Simulation summary

According to AM05, O$_8$TiZr$_3$ [P$\bar{4}$3m] (biaxial ε$_∥$ = +1.6%, (001) plane) has an energy relative to the unstrained cell of 6.669 meV/atom and a mean in-plane stress, positive in tension of 6.351 GPa.